Within HSE06 hybrid DFT, Bi on Ag's site in AgBiSCl2 in Cmcm (remark: further charges may be stable) is found to have a transition level above valence band (+2/+1) of 1.91 eV and a transition level below conduction band (+2/+1) of 0.05 eV. Within DD-RSH-CAM, interstitial Zr in BaZrO3 in R-3c is found to have a transition level above valence band (+4/+3) of 4.23 eV, a transition level below conduction band (+4/+3) of 1.60 eV, a transition level above valence band (+3/+1) of 4.71 eV, a transition level below conduction band (+3/+1) of 1.12 eV, a transition level above valence band (+1/0) of 4.98 eV and a transition level below conduction band (+1/0) of 0.85 eV.